When a H interstitial defect in diamond (C) (Δμ_i = 0 for all elements, relative to the elemental phases) is calculated with rev-vdW-DF2 with HSE06 band edges (remark: not checked against measurements), the defect formation enthalpy with the Fermi energy at midgap is 5.05 eV and the thermodynamically stable charge state at E_F = E_VBM + E_g/2 is 0.00 e.
When a substitutional Be impurity in diamond-cubic Ge [Fd-3m, cubic] (Δμ_i = 0 for all elements, relative to the elemental phases) is calculated with HSE06 (remark: an unsure finite-size correction; not checked against measurements), the defect formation enthalpy with the Fermi energy at midgap is 0.66 eV, the thermodynamically stable charge state at E_F = E_VBM + E_g/2 is -2 e and the defect formation energy at the valence band maximum (q = -2) is 1.42 eV.
When Zr on Al's site in In3AlAs4 [P-43m] (an ordered alloy, with the pure elements as reservoirs) is calculated with HSE06 (remark: a hybrid suits this metal reservoir poorly; not checked against measurements), the defect formation enthalpy with the Fermi energy at midgap is 0.11 eV, the thermodynamically stable charge state at E_F = E_VBM + E_g/2 is 1 e and the defect formation energy at the valence band maximum (q = +1) is -0.41 eV.
When Pb at the Si position in zinc-blende Ge0.5Si0.5 (Δμ_i = 0 for all elements, relative to the elemental phases) is calculated with HSE06 (remark: not checked against measurements), the defect formation enthalpy with the Fermi energy at midgap is 1.10 eV, the thermodynamically stable charge state at E_F = E_VBM + E_g/2 is 0.00 e and the defect formation energy at the valence band maximum (q = 0) is 1.10 eV.
We ran rev-vdW-DF2 with HSE06 band edges on an O interstitial defect in B4C [Cm, monoclinic] (Δμ_i = 0 for all elements, relative to the elemental phases) (remark: a lower state may be missing; not checked against measurements) and found that its defect formation enthalpy with the Fermi energy at midgap is -1.83 eV and its thermodynamically stable charge state at E_F = E_VBM + E_g/2 is 0.00 e.
When an Au interstitial defect in rutile TiO2 [P42/mnm, tetragonal] (Δμ_i = 0 for all elements, relative to the elemental phases) is calculated with r²SCAN with HSE06 band edges (remark: a lower state may be missing; not checked against measurements), the defect formation enthalpy with the Fermi energy at midgap is 4.13 eV and the thermodynamically stable charge state at E_F = E_VBM + E_g/2 is 3 e.
We ran rev-vdW-DF2 with HSE06 band edges on an As interstitial defect in α-quartz SiO2 [P3221, trigonal] (Δμ_i = 0 for all elements, relative to the elemental phases) (remark: a lower state may be missing; not checked against measurements) and found that its defect formation enthalpy with the Fermi energy at midgap is 4.81 eV and its thermodynamically stable charge state at E_F = E_VBM + E_g/2 is 0.00 e.
When Zn at the Mg position in MgO [Fm-3m, cubic] (Δμ_i = 0 for all elements, relative to the elemental phases) is calculated with r²SCAN with HSE06 band edges (remark: not checked against measurements), the defect formation enthalpy with the Fermi energy at midgap is 2.84 eV and the thermodynamically stable charge state at E_F = E_VBM + E_g/2 is 0.00 e.
When Pb at the Al position in cubic AlAs (Δμ_i = 0 for all elements, relative to the elemental phases) is calculated with r²SCAN with HSE06 band edges (remark: not checked against measurements), the defect formation enthalpy with the Fermi energy at midgap is 1.91 eV and the thermodynamically stable charge state at E_F = E_VBM + E_g/2 is 1 e.
We ran HSE06 on Ag on Al's site in InAl3P4 [P-43m] (an ordered alloy, with the pure elements as reservoirs) (remark: not checked against measurements) and found that its defect formation enthalpy with the Fermi energy at midgap is 3.22 eV, its thermodynamically stable charge state at E_F = E_VBM + E_g/2 is -1 e, its defect formation energy at the valence band maximum (q = +1) is 3.50 eV, its defect formation energy at the valence band maximum (q = 0) is 3.65 eV, its defect formation energy at the valence band maximum (q = -1) is 4.42 eV and its defect formation energy at the valence band maximum (q = -2) is 5.64 eV.
We ran HSE06 on Cd at the In position in cubic InP [F-43m, cubic] (Δμ_i = 0 for all elements, relative to the elemental phases) (remark: not checked against measurements) and found that its defect formation enthalpy with the Fermi energy at midgap is 0.81 eV, its thermodynamically stable charge state at E_F = E_VBM + E_g/2 is -1 e and its defect formation energy at the valence band maximum (q = -1) is 1.52 eV.
When Cd at the C position in 3C-SiC [F-43m, cubic] (Δμ_i = 0 for all elements, relative to the elemental phases) is calculated with HSE06 (remark: a lower state may be missing; not checked against measurements), the defect formation enthalpy with the Fermi energy at midgap is 8.92 eV, the thermodynamically stable charge state at E_F = E_VBM + E_g/2 is 2 e, the defect formation energy at the valence band maximum (q = +2) is 6.70 eV and the defect formation energy at the valence band maximum (q = +1) is 8.01 eV.
When a Na interstitial defect in wurtzite ZnO [P63mc, hexagonal] (Δμ_i = 0 for all elements, relative to the elemental phases) is calculated with rev-vdW-DF2 with HSE06 band edges (remark: a lower state may be missing; not checked against measurements), the defect formation enthalpy with the Fermi energy at midgap is 0.04 eV and the thermodynamically stable charge state at E_F = E_VBM + E_g/2 is 1 e.
We ran r²SCAN with HSE06 band edges on As on Mg's site in MgAl2O4 spinel [Fd-3m] (with the pure elements as reservoirs) (remark: not checked against measurements) and found that its defect formation enthalpy with the Fermi energy at midgap is 6.77 eV and its thermodynamically stable charge state at E_F = E_VBM + E_g/2 is 1 e.
We ran r²SCAN with HSE06 band edges on B at the O position in rhombohedral LiNbO3 [R3c, rhombohedral] (Δμ_i = 0 for all elements, relative to the elemental phases) (remark: an unsure finite-size correction; not checked against measurements) and found that its defect formation enthalpy with the Fermi energy at midgap is -0.62 eV and its thermodynamically stable charge state at E_F = E_VBM + E_g/2 is 5 e.
We ran rev-vdW-DF2 with HSE06 band edges on interstitial Fe in zinc-blende AlP [F-43m] (with the pure elements as reservoirs) (remark: a lower state may be missing; not checked against measurements) and found that its defect formation enthalpy with the Fermi energy at midgap is 1.97 eV and its thermodynamically stable charge state at E_F = E_VBM + E_g/2 is 1 e.
We ran HSE06 on Si at the Hf position in HfO2 [P42/nmc, tetragonal] (Δμ_i = 0 for all elements, relative to the elemental phases) (remark: a hybrid suits this metal reservoir poorly; not checked against measurements) and found that its defect formation enthalpy with the Fermi energy at midgap is 3.36 eV, its thermodynamically stable charge state at E_F = E_VBM + E_g/2 is 0.00 e and its defect formation energy at the valence band maximum (q = 0) is 3.36 eV.
When a K interstitial defect in ZrO2 [P42/nmc, tetragonal] (Δμ_i = 0 for all elements, relative to the elemental phases) is calculated with r²SCAN with HSE06 band edges (remark: a lower state may be missing; not checked against measurements), the defect formation enthalpy with the Fermi energy at midgap is 4.46 eV and the thermodynamically stable charge state at E_F = E_VBM + E_g/2 is 1 e.
We ran rev-vdW-DF2 with HSE06 band edges on Al at the Nb position in B-Nb2O5 [C2/c, monoclinic] (Δμ_i = 0 for all elements, relative to the elemental phases) (remark: not checked against measurements) and found that its defect formation enthalpy with the Fermi energy at midgap is 2.50 eV and its thermodynamically stable charge state at E_F = E_VBM + E_g/2 is -2 e.
We ran r²SCAN with HSE06 band edges on Ni at the Al position in wurtzite AlN [P63mc, hexagonal] (Δμ_i = 0 for all elements, relative to the elemental phases) (remark: not checked against measurements) and found that its defect formation enthalpy with the Fermi energy at midgap is 4.84 eV and its thermodynamically stable charge state at E_F = E_VBM + E_g/2 is -1 e.
When Ag at the Al position in CuAu-ordered Ga0.5Al0.5As (atomically ordered alloy, each species in equilibrium with its pure elemental phase) is calculated with rev-vdW-DF2 with HSE06 band edges (remark: not checked against measurements), the defect formation enthalpy with the Fermi energy at midgap is 2.57 eV and the thermodynamically stable charge state at E_F = E_VBM + E_g/2 is -1 e.
When a H interstitial defect in wurtzite InN (Δμ_i = 0 for all elements, relative to the elemental phases) is calculated with r²SCAN with HSE06 band edges (remark: an unsure finite-size correction; not checked against measurements), the defect formation enthalpy with the Fermi energy at midgap is -0.53 eV and the thermodynamically stable charge state at E_F = E_VBM + E_g/2 is 1 e.
When Cl at the O position in wurtzite BeO [P63mc, hexagonal] (Δμ_i = 0 for all elements, relative to the elemental phases) is calculated with rev-vdW-DF2 with HSE06 band edges (remark: not converged with the cell's size; not checked against measurements), the defect formation enthalpy with the Fermi energy at midgap is 6.27 eV and the thermodynamically stable charge state at E_F = E_VBM + E_g/2 is 1 e.
We ran rev-vdW-DF2 with HSE06 band edges on Cu at the Zn position in ZnTe [F-43m, cubic] (Δμ_i = 0 for all elements, relative to the elemental phases) (remark: not checked against measurements) and found that its defect formation enthalpy with the Fermi energy at midgap is 0.58 eV and its thermodynamically stable charge state at E_F = E_VBM + E_g/2 is -1 e.
When As at the Ba position in tetragonal BaTiO3 (Δμ_i = 0 for all elements, relative to the elemental phases) is calculated with HSE06 (remark: the perfect host is probably unstable at 0 K; not checked against measurements), the defect formation enthalpy with the Fermi energy at midgap is 4.30 eV, the thermodynamically stable charge state at E_F = E_VBM + E_g/2 is 1 e, the defect formation energy at the valence band maximum (q = +3) is 1.61 eV, the defect formation energy at the valence band maximum (q = +2) is 1.93 eV and the defect formation energy at the valence band maximum (q = +1) is 2.62 eV.
We ran HSE06 on a Cl interstitial defect in Al7BN8 [Cm, monoclinic] (atomically ordered alloy, each species in equilibrium with its pure elemental phase) (remark: a lower state may be missing; the guest may have taken a host atom's site; not checked against measurements) and found that its defect formation enthalpy with the Fermi energy at midgap is 2.99 eV, its thermodynamically stable charge state at E_F = E_VBM + E_g/2 is 1 e, its defect formation energy at the valence band maximum (q = +3) is -1.34 eV, its defect formation energy at the valence band maximum (q = +2) is -0.86 eV and its defect formation energy at the valence band maximum (q = +1) is 0.47 eV.
We ran r²SCAN with HSE06 band edges on interstitial Cr in alpha-Ga2O3 [R-3c] (with the pure elements as reservoirs) (remark: a lower state may be missing; an unsure finite-size correction; not checked against measurements) and found that its defect formation enthalpy with the Fermi energy at midgap is -1.22 eV and its thermodynamically stable charge state at E_F = E_VBM + E_g/2 is 3 e.
We ran HSE06 on F at the O position in ordered Hf0.5Zr0.5O2 [Cmmm, orthorhombic] (occupying the 4g lattice site, whose first shell has 1 hafnium and 2 zirconium atoms at 2.10 Å on average, with atoms taken from and returned to the pure elements) (remark: a lower state may be missing; not checked against measurements) and found that its defect formation enthalpy with the Fermi energy at midgap is -1.03 eV, its thermodynamically stable charge state at E_F = E_VBM + E_g/2 is 1 e, its defect formation energy at the valence band maximum (q = +1) is -3.69 eV, its defect formation energy at the valence band maximum (q = 0) is 1.42 eV and its defect formation energy at the valence band maximum (q = -1) is 6.67 eV.
We ran HSE06 on interstitial Ta in h-BN [P63/mmc] (with the pure elements as reservoirs) (remark: a lower state may be missing; a hybrid suits this metal reservoir poorly; not checked against measurements) and found that its defect formation enthalpy with the Fermi energy at midgap is 5.76 eV, its thermodynamically stable charge state at E_F = E_VBM + E_g/2 is 1 e, its defect formation energy at the valence band maximum (q = +2) is 1.02 eV, its defect formation energy at the valence band maximum (q = +1) is 3.01 eV, its defect formation energy at the valence band maximum (q = 0) is 5.99 eV and its defect formation energy at the valence band maximum (q = -1) is 10.65 eV.
We ran HSE06 on H on O's site in ZnInGaO4 [R3m] (on the 3a site with 1 Ga + 3 Zn neighbours at a mean 1.98 Å, with the pure elements as reservoirs) (remark: not checked against measurements) and found that its defect formation enthalpy with the Fermi energy at midgap is 2.14 eV, its thermodynamically stable charge state at E_F = E_VBM + E_g/2 is 1 e and its defect formation energy at the valence band maximum (q = +1) is 0.62 eV.
When As on Mo's site in 2H-MoTe2 [P63/mmc] (with the pure elements as reservoirs) is calculated with HSE06 (remark: a hybrid suits this metal reservoir poorly; not checked against measurements), the defect formation enthalpy with the Fermi energy at midgap is 3.23 eV, the thermodynamically stable charge state at E_F = E_VBM + E_g/2 is 0.00 e, the defect formation energy at the valence band maximum (q = +1) is 3.06 eV, the defect formation energy at the valence band maximum (q = 0) is 3.23 eV, the defect formation energy at the valence band maximum (q = -1) is 3.88 eV and the defect formation energy at the valence band maximum (q = -2) is 4.90 eV.
We ran r²SCAN+rVV10 with HSE06 band edges on P at the Ga position in zinc-blende GaSb [F-43m, cubic] (Δμ_i = 0 for all elements, relative to the elemental phases) (remark: an unsure finite-size correction; not checked against measurements) and found that its defect formation enthalpy with the Fermi energy at midgap is 2.14 eV and its thermodynamically stable charge state at E_F = E_VBM + E_g/2 is 1 e.